DFT results

At the r2SCAN molecular dynamics level, one impact of a neutral 5 eV H atom on Si(100)-(2×1), with one Br on each dimer atom (incident along the normal, aimed at a point 0.1 Å from the highest Si atom, on a line that passes 0.77 Å from Br 2.1 Å above the top and 0.10 Å from Si at the top, slab at 0 K, depths below the host's highest atom, negative above it) (remark: one trajectory, not a mean) shows a distance from the projectile to the nearest atom at 13.3 fs of 1.73 Å, a distance from the projectile to the nearest atom at 15.5 fs of 1.15 Å, a distance from the projectile to the nearest atom at 16.2 fs of 1.05 Å, a distance from the projectile to the nearest atom at 41.7 fs of 2.11 Å, a distance from the projectile to the nearest atom at 74.4 fs of 1.80 Å and a distance from the projectile to the nearest atom at 108.9 fs of 1.43 Å. According to r2SCAN molecular dynamics, one impact of a neutral 25 eV Ar atom on monolayer of MoS2 (incident along the normal, on a line that passes 1.44 Å from S at the top and 1.89 Å from S at the top, slab at 0 K, depths below the host's highest atom, negative above it) (remark: one trajectory, not a mean) has a distance from the projectile to the nearest atom at 77.1 fs of 2.36 Å, a distance from the projectile to the nearest atom at 155 fs of 2.49 Å, a distance from the projectile to the nearest atom at 187.5 fs of 2.54 Å, a distance from the projectile to the nearest atom at 199.2 fs of 2.89 Å and a distance from the projectile to the nearest atom at 221.5 fs of 3.79 Å.